At the rev-vdW-DF2 level, PH2_ads → PH_ads + H_ads on silicon-terminated Mo3Si(110) shows a length of the breaking P-H bond in the transition state of 1.80 Å, an absolute value of the transition-state imaginary frequency, frozen slab of 151 1/cm, a q_ads(TS), net Bader charge of -0.78 e and a ΔE_ZPE‡ for the forward reaction of -0.08 eV.
At the rev-vdW-DF2 level, the decomposition of chemisorbed or physisorbed PH3 to surface-bound PH2 and H on Ni/Si-terminated NiSi(111) shows a length of the breaking P-H bond in the transition state of 1.70 Å, an absolute value of the transition-state imaginary frequency, frozen slab of 679 1/cm, a q_ads(TS), net Bader charge of -0.18 e and a ΔE_ZPE‡ for the forward reaction of -0.13 eV.
According to rev-vdW-DF2, PH* → H* + P* on Mo(110) has a length of the breaking P-H bond in the transition state of 1.78 Å, an absolute value of the transition-state imaginary frequency, frozen slab of 220 1/cm, a q_ads(TS), net Bader charge of -0.74 e and a ΔE_ZPE‡ for the forward reaction of -0.08 eV.
At the rev-vdW-DF2 level, H–P bond scission of PH* to H* + P* over the Al/Ni termination of NiAl(110) shows a length of the breaking P-H bond in the transition state of 1.90 Å, an absolute value of the transition-state imaginary frequency, frozen slab of 416 1/cm, a q_ads(TS), net Bader charge of -0.97 e and a ΔE_ZPE‡ for the forward reaction of -0.09 eV.
At the rev-vdW-DF2 level, the surface reaction PH3* → PH2* + H* on the Si-terminated PtSi(011) surface (axes b < a < c) shows a length of the breaking P-H bond in the transition state of 1.69 Å, an absolute value of the transition-state imaginary frequency, frozen slab of 1001 1/cm, a q_ads(TS), net Bader charge of -0.25 e and a ΔE_ZPE‡ for the forward reaction of -0.13 eV.
According to rev-vdW-DF2, H–P bond scission of PH* to H* + P* over the Al/Co termination of CoAl(110) (remark: the saddle is mainly another motion than the bond's breaking) has a length of the breaking P-H bond in the transition state of 1.46 Å, an absolute value of the transition-state imaginary frequency, frozen slab of 527 1/cm, a q_ads(TS), net Bader charge of -0.60 e and a ΔE_ZPE‡ for the forward reaction of -0.04 eV.
At the rev-vdW-DF2 level, the reaction PH3* → PH2* + H* on Rh(111) (remark: the saddle is mainly another motion than the bond's breaking) shows a length of the breaking P-H bond in the transition state of 1.44 Å, an absolute value of the transition-state imaginary frequency, frozen slab of 87 1/cm, a q_ads(TS), net Bader charge of 0.24 e and a ΔE_ZPE‡ for the forward reaction of -0.03 eV.
At the rev-vdW-DF2 level, PH3_ads → PH2_ads + H_ads on silicon-terminated CoSi2(111) shows a length of the breaking P-H bond in the transition state of 1.77 Å, an absolute value of the transition-state imaginary frequency, frozen slab of 749 1/cm, a q_ads(TS), net Bader charge of -0.29 e and a ΔE_ZPE‡ for the forward reaction of -0.13 eV.